First-principles data

## rhombohedral Bi8Te3 in #166, -2% uniaxial strain along [0001]
SevenNet-0+D3(BJ) (machine-learned potential) results
strain energy: 0.716 meV/atom
uniaxial stress (+ tensile, − compressive): -0.358 GPa